formula	case	method	lowest harmonic wavenumber [cm-1]
gaseous WC4F6O4, the monomer of W2(O2CCF3)4	from the crystal with space group P-1, 1 formula unit per primitive cell, hypothetical packing copied from the Mo analogue	rev-vdW-DF2	6
gaseous Tm(C2H12B2N)3(thf) (C2H12B2N has SMILES [BH3-][N+]([BH3-])(C)C)	from the crystalline phase in P21/c with Z<sub>prim</sub> = 4	rev-vdW-DF2	33